With r2SCAN meta-GGA, we obtain for GaAl$_{3}$Zn$_{4}$Ag$_{4}$Te$_{12}$ (P1, No. 1) a ΔE$_{mix}$ vs. Cm AgZnGaTe$_{3}$ and Cm AgZnAlTe$_{3}$ of 0.141 meV per atom.